Crystal; Space group; System; Method; Result
FeSeS; No. 198; -; r²SCAN+rVV10; "shear modulus G 127 GPa; Young modulus 295 GPa"
TaAg3Te4; No. 215; temperature: 300, bands: hse06, carriers: holes, doping: 19; derived from AMSET without the carriers' screening of phonons (r²SCAN's bands fitted to HSE06's, with spin-orbit coupling), and from the phonons' Boltzmann equation (r²SCAN+rVV10); p-type zT_max at room temperature using the computed κ_lat 0.17
Mo5Nb6Hf; No. 156; -; phonons alone in r²SCAN, at 300 K; electron MFP at room temperature from r²SCAN 5.5 nm
W3MoOs4; P-6m2; -; r2SCAN; calculated band-gap energy 0.0 eV
FeCuTm2O6; No. 14; -; r²SCAN+U; volume 11 A^3/atom
AlSc2LuLa4O12; No. 2; -; r2SCAN; "density 6.60 g/cc; atomisation energy per atom 7.02 eV per atom"
Zn2CuLi3Ge2; No. 115; -; r2SCAN; "density 5.37 g/cc; formation energy ΔE_cp relative to the most competing phases 95 meV atom⁻¹; atomisation energy per atom 2.63 eV per atom; electronic density of states at the Fermi level N(E_F) 0.09 per eV per atom"
RuKO3; No. 194; -; HSE06; calculated smallest direct band-gap energy E_g,dir 2.18 eV